{"compound": "film of TiGe2 on GaSb (001)", "method": "r²SCAN with HSE06 band edges", "remark": "this method failed a lab check: a barrier's change between two contacts on one III–V crystal; this method failed a lab check: a barrier's change between two nitrides or other such compounds on Si or Ge", "n-type barrier height [eV]": 0.356, "p-type barrier height [eV]": 0.181}
{"compound": "monolayer HfS2 on Ru(11-20)", "method": "r²SCAN+rVV10 with HSE06 band edges", "remark": "the sheet didn't stay whole; this method failed a lab check: a barrier's change between two contacts, against spectra", "n-type barrier height [eV]": 0.588, "p-type barrier height [eV]": 1.46}
{"compound": "Pm-3m TiTc (110) on a Fm-3m MgO (100) substrate", "method": "r²SCAN+rVV10 with HSE06 band edges", "remark": "this method failed a lab check: a barrier's change between two metals on one substrate", "n-type barrier height [eV]": 2.93, "p-type barrier height [eV]": 3.76}
{"compound": "film of Pd on SiGe (001)", "method": "r²SCAN with HSE06 band edges", "n-type barrier height [eV]": 0.743, "p-type barrier height [eV]": 0.292}
{"compound": "I4/m Nb5Se4 (100) on a F-43m ZnSe (110) substrate", "method": "r²SCAN+rVV10 with HSE06 band edges", "remark": "this method failed a lab check: a barrier's change between two metals on one substrate", "n-type barrier height [eV]": 0.464, "p-type barrier height [eV]": 1.88}
{"compound": "monolayer PtS2 on Co(0001)", "method": "r²SCAN+rVV10 with HSE06 band edges", "remark": "this method failed a lab check: a barrier's change between two contacts, against spectra", "n-type barrier height [eV]": 1.20, "p-type barrier height [eV]": 1.45}
{"compound": "P4_2/mnm MoO2 (101) on a Fd-3m MgAl2O4 (111) substrate", "method": "r²SCAN+rVV10 with HSE06 band edges", "remark": "this method failed a lab check: a barrier's change between two metals on one substrate", "n-type barrier height [eV]": 3.69, "p-type barrier height [eV]": 3.58}
{"compound": "monolayer MoS2 on Ti(10-11)", "method": "r²SCAN+rVV10 with HSE06 band edges", "remark": "the sheet didn't stay whole; this method failed a lab check: a barrier's change between two contacts, against spectra", "n-type barrier height [eV]": 0.991, "p-type barrier height [eV]": 1.09}
{"compound": "Rh (001) on Si-ended X1 oxyorthosilicate-type La2SiO5 (010)", "method": "r²SCAN+rVV10 with HSE06 band edges", "n-type barrier height [eV]": 2.84}
{"compound": "Pm-3m TmTl (100) on an Ibam SiS2 (010) substrate", "method": "r²SCAN+rVV10 with HSE06 band edges", "remark": "this method failed a lab check: a barrier's change between two metals on one substrate; 4f levels left out", "n-type barrier height [eV]": 1.65, "p-type barrier height [eV]": 2.22}
{"compound": "film of Ru2Si on Si (110)", "method": "r²SCAN with HSE06 band edges", "remark": "this method failed a lab check: a barrier's change on adding atoms", "n-type barrier height [eV]": 0.705, "p-type barrier height [eV]": 0.414}
{"compound": "film of Be on GaAs (001)", "method": "r²SCAN with HSE06 band edges", "remark": "this method failed a lab check: a barrier's change between two contacts on one III–V crystal; this method failed a lab check: a barrier's change between two nitrides or other such compounds on Si or Ge", "n-type barrier height [eV]": 0.529, "p-type barrier height [eV]": 0.696, "measured": "Be on GaAs: Schottky barrier for electrons 0.81 eV (298 K, vacuum-cleaved surface, photoresponse)"}